According to r²SCAN+rVV10, the band of the symmetric C-H stretch of CH3 bonded to N (4 modes per cell) at the reacting site after the step O-H* + HfCp(NMe2)3 → O-Hf(C5H5)(NMe2)2* + HNMe2 on α-cristobalite SiO2(101) with 4.9 single silanols per nm² (1.6 nm² cell) (remark: the product may have lower forms) has an average length of the bonds undergoing the stretching vibration of 1.100 Å and a Cartesian spring constant between the bonded atoms along the internuclear axis of 27.8 eV/Å².
At the rev-vdW-DF2 level, the band of the O-H stretch of hydrogen-bonded OH bonded to two Al (the 2nd highest in wavenumber of 3 such; one mode per cell) at the reacting site after the step O-H* + SiMe3Cl → O-SiMe3* + HCl on hydroxylated alpha-Al₂O₃ (0001) carrying 15.3 × 10¹⁴ bridging OH/cm² (supercell cross-section 1.4 nm²) (remark: the product may have lower forms) shows an average length of the bonds undergoing the stretching vibration of 0.973 Å.
At the rev-vdW-DF2 level, the band of the antisymmetric C-H stretch of CH3 bonded to N (the higher in wavenumber of 2 such; 2 modes per cell) at the reacting site after the step O-H* + Hf(NEtMe)4 → O-Hf(NEtMe)3* + HNEtMe on Si(100)-(2×1) surface made up of H–Si–Si–OH dimers with all OH groups on one side of the row (supercell cross-section 1.2 nm²) (remark: the product may have lower forms) shows an average length of the bonds undergoing the stretching vibration of 1.104 Å.
At the r²SCAN+rVV10 level, the band of the Ge-H stretch of GeH bonded to three Ge (12 modes per cell) on Ge(110), with one H on each top Ge atom (1.4 nm² cell) shows an average length of the bonds undergoing the stretching vibration of 1.543 Å and a Cartesian spring constant between the bonded atoms along the internuclear axis of 14.8 eV/Å².
According to r²SCAN+rVV10, the band of the antisymmetric N-H stretch of weakly hydrogen-bonded NH2 bonded to Al (4 modes per cell) at the reacting site before the step N-H* + Hf(NMe2)4 → N-Hf(NMe2)3* + HNMe2 on AlN(10-10), with one NH2 on each top Al and one H on each top N (0.9 nm² cell) has an average length of the bonds undergoing the stretching vibration of 1.013 Å and a Cartesian spring constant between the bonded atoms along the internuclear axis of 41.3 eV/Å².
At the r²SCAN+rVV10 level, the band of the O-H stretch of OH bonded to three La (8 modes per cell) on hydroxylated hexagonal La₂O₃(0001) surface with 10.0 OH/nm² (supercell cross-section 1.2 nm²) (remark: one of several forms of this termination) shows an average length of the bonds undergoing the stretching vibration of 0.962 Å and a Cartesian spring constant between the bonded atoms along the internuclear axis of 49.8 eV/Å².
At the r²SCAN+rVV10 level, the band of the N-H stretch of hydrogen-bonded NH bonded to Hf and Si (one mode per cell) at the reacting site after the step N-H* + HfCp(NMe2)3 → N-Hf(C5H5)(NMe2)2* + HNMe2 on β-Si₃N₄(0001) with 6.0 NH₂/nm² and 6.0 NH/nm² (supercell cross-section 1.5 nm²) (remark: the product may have lower forms) shows an average length of the bonds undergoing the stretching vibration of 1.026 Å, a Cartesian spring constant between the bonded atoms along the internuclear axis of 36.5 eV/Å² and a H···N hydrogen-bond length of 2.08 Å.
At the DFT-PBEsol level, the band of the antisymmetric C-H stretch of CH2 bonded to C and S (mixed with the antisymmetric C-H stretch of CH3 bonded to C; one mode per cell) at the reacting site after the step EtSH → SEt* + H* (EtSH dissociates at a bond to H) on bare molybdenum (110) substrate (supercell cross-section 1.1 nm²) (remark: the product may have lower forms) shows an average length of the bonds undergoing the stretching vibration of 1.102 Å.